[r²SCAN] Rh in Fm-3m, cubic, uniaxial tension along [100] superimposed on a constant hydrostatic pressure of 8 GPa, other stress components relaxed, stress and strain relative to the hydrostatic state (remark: run without spin, though a magnetic state lies lower at the highest stress): interatomic distance for the most elongated Rh–Rh neighbor pair under 0% tensile strain = 2.663 Å, interatomic distance for the most elongated Rh–Rh neighbor pair under 1% tensile strain = 2.673 Å, interatomic distance for the most elongated Rh–Rh neighbor pair under 2.5% tensile strain = 2.687 Å, interatomic distance for the most elongated Rh–Rh neighbor pair under 5% tensile strain = 2.713 Å, interatomic distance for the most elongated Rh–Rh neighbor pair under 7.5% tensile strain = 2.739 Å, interatomic distance for the most elongated Rh–Rh neighbor pair under 10% tensile strain = 2.768 Å